First-principles data

When O interstitial in low-density amorphous InGaZnO4 (5.24 g/cm³) (peroxo site, q = 0 geometry: d(O–Ga) = 1.89 Å, d(O–Zn) = 2.11 Å, d(O′–Ga) = 1.93 Å, d(O′–Zn) = 2.18 Å) is calculated with HISS (remark: a learned potential made the glass; not checked against measurements, and a related check on crystals missed; a single hole may be bound too weakly; one site in one model; a lower form of another sort isn't counted), the correlation energy U is -1.84 eV.